Crystal & Method & Remark & Work of separation [J/m²] \\
\hline
P63/mcm Sc5Ge3(0001) on R3m InSe(0001) & r2SCAN+rVV10 & this method failed a lab check: work of separation & 1.90 \\